compound & symmetry & system & theory & remark & result \\
\hline
Au₃In₄Ni₅ & P3m1, #156 & - & r²SCAN & - & E_form -0.03 eV atom⁻¹ \\
HfO₈Zr₃ & P4̄m2, #115 & - & r²SCAN & - & electron band mass 0.90 m_e \\
BaBiFSe₂ & P4/nmm, #129 & - & PBEsol & without LO-TO splitting & highest-frequency Γ mode without LO–TO splitting 292 cm-1 \\
L12 In₃Tm & - & - & r²SCAN & - & E_form -0.46 eV atom⁻¹ \\
Al₃NiPtRh & Cmmm, #65 & - & r²SCAN & - & atomic volume 13.1 A^3/atom \\
Ba₂LaO₆Ta & R3̄, #148 & (112̄0) plane strained biaxially by -1.5% & HSE06 & - & c 14.57 Å; ρ 7.252 g/cc; mean NN distance 2.170 Å \\
Cr₂U & Imma, #74 & - & PBEsol+SOC & - & density of states within about 0.2 eV of the Fermi energy 1.690 states/eV per atom \\
Hg₇Se₆Te & R3m, #160 & - & MACE-MPA-0+D3(BJ) (machine-learned potential) & - & E_form -0.17 eV atom⁻¹ \\
Sr2Pd4As3 & I-4m2 & at 4 GPa & PBEsol & - & density of states within about 0.2 eV of the Fermi energy 0.475 states/eV per atom \\
MoOs3 & Pmmn & - & MACE-MPA-0 (machine-learned potential) & - & bulk modulus B 356 GPa \\
NSr & C2/m, #12 & shear strain of +4.5% between the [100] and [010] directions & CHGNet 0.3.0 (machine-learned potential) & - & strain energy Es 0.272 meV per atom; shear stress τ 0.021 GPa \\
Fe₄GaIr₂Ru₂Ti₄Zn₃ & Fmm2, #42 & 4 GPa & GAM & doubtful & magnetization M 0.35 μB per atom \\
CoO₆SbSr₂ & I4/m, #87 & - & r²SCAN & not the ground state & magnetization M 0.40 μB per atom \\
AuGaSr₂ & Amm2, #38 & - & PBEsol & - & polycrystalline transverse sound velocity 1.381 km s⁻¹; ΘD (elastic) 149.6 K \\
PSc₅Se₄ & I4/m, #87 & +0.8% [100] uniaxial strain & vdW-DF-cx & - & theoretical band gap 0.00 eV \\
Al₃Ti₂W & Cmmm, #65 & - & RPA@r²SCAN & - & E_form -0.27 eV atom⁻¹ \\